Computed values

Formula; Symmetry; System; Theory; Intrinsic resistivity at 300 K [μΩ-cm]
SnZrScC; P63mc; -; GGA-PBEsol; 15.2
Au2V4CN; P-3m1; -; GGA-PBEsol; 20.2
Zr3Ir2NiZnAl2; Amm2; -; GGA-PBEsol; 48.6
Y2Cu2Zn; Immm; on the lattice of Y2Pt2Zn; GGA-PBEsol; 51.6
PdAl4Si; R-3m; -; GGA-PBEsol; 14.5
CuMoHf2; P4/mmm; constrained to the Hf2MoPt lattice; r²SCAN; 28.6
Cu2Nb3; I4/mmm; -; r²SCAN; 21.3
CuAuBa; P-6m2; -; GGA-PBEsol; 15.6